Simulation summary

crystal; space group; case; functional; result
ordered Mg0.5Zn0.5S; R3m; (0001) in-plane biaxial strain of -3%; PBEsol on HSE06 bands with spin–orbit coupling; "orientation-averaged electron mobility at 300 K 335.7 cm² V⁻¹ s⁻¹; electron mobility μn (avg. in strained plane, T = 300 K) 325.6 cm² V⁻¹ s⁻¹; out-of-plane electron mobility at 300 K under in-plane strain 355.8 cm² V⁻¹ s⁻¹; hole mobility μh at 300 K (averaged over directions) 26.36 cm² V⁻¹ s⁻¹; μh (strain-plane average, 300 K) 35.50 cm² V⁻¹ s⁻¹; hole mobility μ⊥ at 300 K (perpendicular to the strain plane) 8.081 cm² V⁻¹ s⁻¹"
ordered BeSe0.5Te0.5; I-42d; (100) in-plane biaxial strain of +1.5%; B3PW91; theoretical smallest direct gap 3.481 eV
ordered Hg0.75Zn0.25Se0.5Te0.5; Amm2; -; r2SCAN+rVV10; cell volume per atom 30.1 Å³ per atom
Ta9Sn2Pb; C2/m; -; DFT (PBEsol); "D_calc 15.63 g cm⁻³; average nearest-neighbor distance 2.876 Å; unit-cell parameter a 9.779 Å; b 6.207 Å; c-axis length 7.385 Å; conventional-cell β 100.8 deg"